First-principles data

- HCoOCl (P63mc), (11-20) surface plane, thickness t = 6.6 Å: r2SCAN+rVV10 net magnetic moment 0.75 μB/atom